Simulation summary

DFT (r2SCAN) predicts that Sc5Se2 (space group C2/c) has a nearest neighbours (Sc–Se) of 2.69 Å.
DFT (r2SCAN) predicts that YSc2 (space group C2/m) has a nearest neighbours (Sc–Sc) of 3.23 Å and a nearest neighbours (Y–Sc) of 3.32 Å.
DFT (r2SCAN) predicts that hexagonal AuScO2 (space group No. 194) has a nearest neighbours (Au–O) of 2.04 Å and a nearest neighbours (Sc–O) of 2.12 Å.
DFT (r2SCAN) gives monoclinic NiSbP (space group No. 14) a nearest neighbours (Ni–P) of 2.26 Å and a nearest neighbours (Ni–Sb) of 2.54 Å.
DFT (r2SCAN) gives rhombohedral CaAu4In2Al (space group No. 166) a nearest neighbours (Au–In) of 2.71 Å, a nearest neighbours (Au–Al) of 2.74 Å and a nearest neighbours (Ca–Au) of 3.19 Å.
r2SCAN+rVV10 gives monoclinic Na2AcNpCl8 (space group No. 10) a nearest neighbours (Np–Cl) of 2.87 Å, a nearest neighbours (Na–Cl) of 2.93 Å and a nearest neighbours (Ac–Cl) of 2.97 Å.
r2SCAN+rVV10 predicts that orthorhombic CsAgPu2S4 (space group No. 63) has a nearest neighbours (Ag–S) of 2.50 Å, a nearest neighbours (Pu–S) of 2.79 Å and a nearest neighbours (Cs–S) of 3.31 Å.
DFT (r2SCAN) gives cubic Tm3Au3Sb4 (space group No. 220) a nearest neighbours (Au–Sb) of 2.77 Å and a nearest neighbours (Tm–Au) of 3.00 Å.
DFT (r2SCAN) predicts that orthorhombic Hf2Zr6Co3Au (space group No. 21) has a nearest neighbours (Zr–Co) of 2.65 Å, a nearest neighbours (Hf–Co) of 2.73 Å, a nearest neighbours (Co–Au) of 2.74 Å and a nearest neighbours (Zr–Au) of 2.77 Å.
DFT (r2SCAN) gives Cs2SrAs2O6 (space group R-3m) a nearest neighbours (As–O) of 1.69 Å, a nearest neighbours (Sr–O) of 2.49 Å and a nearest neighbours (Cs–O) of 3.22 Å.
r2SCAN+U gives monoclinic KCu4F8 (space group No. 12) a nearest neighbours (Cu–F) of 1.96 Å and a nearest neighbours (K–F) of 2.72 Å.
r2SCAN+rVV10 gives KTlPuCl6 (space group P-31c) a nearest neighbours (Pu–Cl) of 2.60 Å, a nearest neighbours (K–Cl) of 3.11 Å and a nearest neighbours (Tl–Cl) of 3.15 Å.
DFT (r2SCAN) predicts that triclinic Ti2O(PO4)2·2H2O (space group No. 2) has a nearest neighbours (H–O) of 0.97 Å, a nearest neighbours (P–O) of 1.52 Å and a nearest neighbours (Ti–O) of 1.77 Å.
DFT (r2SCAN) predicts that La6PuO12 (space group R-3) has a nearest neighbours (Pu–O) of 2.08 Å and a nearest neighbours (La–O) of 2.35 Å.
DFT (r2SCAN) predicts that In2Ga8Al (space group P4/mmm) has a nearest neighbours (Ga–Al) of 2.68 Å, a nearest neighbours (Ga–Ga) of 2.75 Å and a nearest neighbours (In–Ga) of 3.00 Å.
r2SCAN+rVV10 gives monoclinic Cs4SnO4 (space group No. 14) a nearest neighbours (Sn–O) of 1.97 Å and a nearest neighbours (Cs–O) of 2.82 Å.
DFT (r2SCAN) predicts that orthorhombic GdCmZr2O7 (space group No. 74) has a nearest neighbours (Zr–O) of 2.09 Å, a nearest neighbours (Gd–O) of 2.27 Å and a nearest neighbours (Cm–O) of 2.33 Å.
r2SCAN+rVV10 predicts that rhombohedral ordered Sn0.2Ge0.8Te0.8Se0.2 (space group No. 160) has a nearest neighbours (Sn–Se) of 2.81 Å and a nearest neighbours (Ge–Te) of 2.82 Å.
r2SCAN+rVV10 gives monoclinic C15H8F5NO3 (space group No. 4) a nearest neighbours (C–H) of 1.08 Å, a nearest neighbours (C–O) of 1.20 Å, a nearest neighbours (C–N) of 1.28 Å, a nearest neighbours (C–F) of 1.33 Å and a nearest neighbours (C–C) of 1.38 Å.
DFT (r2SCAN) predicts that rhombohedral Sr3Pd7Zn2 (space group No. 166) has a nearest neighbours (Pd–Zn) of 2.56 Å, a nearest neighbours (Pd–Pd) of 2.78 Å, a nearest neighbours (Sr–Pd) of 3.22 Å and a nearest neighbours (Sr–Zn) of 3.24 Å.
DFT (r2SCAN) predicts that Ag2InGa6 (space group C2/m) has a nearest neighbours (Ga–Ga) of 2.57 Å, a nearest neighbours (Ag–Ga) of 2.66 Å and a nearest neighbours (In–Ga) of 2.93 Å.
DFT (r2SCAN) gives orthorhombic Sr3Ag4Au4 (space group No. 71) a nearest neighbours (Ag–Au) of 2.70 Å and a nearest neighbours (Sr–Au) of 3.28 Å.
r2SCAN+rVV10 gives trigonal K2LiRhCl6 (space group No. 164) a nearest neighbours (Rh–Cl) of 2.35 Å, a nearest neighbours (Li–Cl) of 2.49 Å and a nearest neighbours (K–Cl) of 3.30 Å.
DFT (r2SCAN) gives tetragonal ErMo2Al4 (space group No. 139) a nearest neighbours (Al–Al) of 2.60 Å, a nearest neighbours (Mo–Mo) of 2.66 Å and a nearest neighbours (Er–Al) of 2.89 Å.